The etch step (*Ge)SiH3 + HF(g) → *GeH + SiH3F(g) (HF breaking the last Si-Ge back bond) on H-terminated Ge(111) (one H per surface Ge atom) (simulation box with 1.25 nm² in-plane area) was studied in r²SCAN+rVV10 (remark: not checked against measurements), where its adsorption energy before reaction (negative if bound) equals -0.18 eV, its reaction energy (from the separated reactants to the separated products) equals -0.84 eV, its reaction energy (from the separated reactants to the adsorbed products, before desorption) equals -0.94 eV and its desorption energy of the gaseous product equals 0.10 eV.
Within rev-vdW-DF2//r²SCAN+rVV10, the etch step CF3I(g) → CF3 (on 1 O) + I (on 3 In) (CF3I breaking its C-I bond) on bare bixbyite In2O3(111) (1.78 nm² cell) (remark: not checked against measurements) is found to have an adsorption energy before reaction (negative if bound) of -0.73 eV and a reaction energy (from the separated reactants to the product) of -3.21 eV.
The reaction O-SnBr3* + H2O → O-SnBr2(OH)* + HBr (co-reactant's ligand exchange; following O-H* + SnBr4 → O-SnBr3* + HBr; the grafted Sn is bonded to one O and two OH of the surface) on hydroxylated beta-Ga₂O₃ (010) surface with 5.8 terminal and 5.8 bridging OH groups per square nanometre (slab model with a 1.37 nm² lateral cell) was studied in rev-vdW-DF2//r²SCAN+rVV10 (remark: not checked against measurements), where its adsorption energy before reaction (negative if bound) equals -0.80 eV, its reaction energy (from the separated reactants to the separated products) equals 0.70 eV and its reaction energy (from the separated reactants to the separated products, at the best site found) equals 0.46 eV.
Within ωB97M-V//r²SCAN+rVV10 with a CCSD(T) cluster correction, the reaction Si-H* + SbCl3 → Si-SbCl2* + HCl (ligand exchange on a hydrogen-ended surface) on Si(100)-(2×1), with one H on each dimer atom (1.18 nm² cell) (remark: not checked against measurements) is found to have an adsorption energy before reaction (negative if bound) of -0.49 eV, a reaction energy (from the separated reactants to the separated products) of -0.10 eV, a reaction energy (from the separated reactants to the adsorbed products, before desorption) of -0.12 eV and a desorption energy of the gaseous product of 0.02 eV.
Within rev-vdW-DF2//r²SCAN+rVV10, the reaction O-SiH2(NEt2)* + H2O → O-SiH(NEt2)(OH)* + H2 (co-reactant's ligand exchange; following O-H* + SiH2(NEt2)2 → O-SiH2(NEt2)* + HNEt2; the grafted Si is bonded to one O of the surface) on α-cristobalite SiO₂(101) with a single-silanol density of 4.9 nm⁻² (simulation box cross-sectional area: 1.63 nm2) (remark: not checked against measurements) is found to have an adsorption energy before reaction (negative if bound) of -0.68 eV, a reaction energy (from the separated reactants to the separated products) of -0.99 eV, a reaction energy (from the separated reactants to the separated products, at the best site found) of -1.13 eV and a reaction energy (from the separated reactants to the adsorbed products, before desorption) of -0.48 eV.
Within rev-vdW-DF2//r²SCAN+rVV10, the ligand transfer O* + COF2 → O-COF* + F*, which hands F to a top Zr atom (originally bonded to 6 O) on bare monoclinic ZrO2(-111) (1.33 nm² cell) (remark: not checked against measurements) is found to have an adsorption energy before reaction (negative if bound) of -1.49 eV and a reaction energy (from the separated reactants to the product, at the best site found) of -2.71 eV.
Within HSE06-D3(BJ)//r²SCAN+rVV10, the ligand transfer F* + BBr3 → Br* + BFBr2, which hands Br to a top Li atom (originally bonded to 5 F) on LiF(100) slab (periodic surface cell, 1.18 nm² in area) (remark: not checked against measurements) is found to have an adsorption energy before reaction (negative if bound) of -1.18 eV, a reaction energy (from the separated reactants to the separated products) of -0.54 eV, a reaction energy (from the separated reactants to the adsorbed products, before desorption) of -1.07 eV and a desorption energy of the gaseous product of 0.53 eV.
Within rev-vdW-DF2//r²SCAN+rVV10, the reaction O-H* + ZnEt2 → O-ZnEt* + C2H6 (first ligand exchange) on wurtzite ZnO(101̄0), hydroxylated with 3.0 nm⁻² terminal OH, 3.0 nm⁻² bridging OH and 3.0 nm⁻² H₂O (slab model with a 1.34 nm² lateral cell) (remark: not checked against measurements) is found to have an adsorption energy before reaction (negative if bound) of -0.56 eV, a reaction energy (from the separated reactants to the separated products) of -1.30 eV, a reaction energy (from the separated reactants to the separated products, at the best site found) of -1.55 eV, a reaction energy (from the separated reactants to the adsorbed products, before desorption) of -1.50 eV and a desorption energy of the gaseous product of 0.20 eV.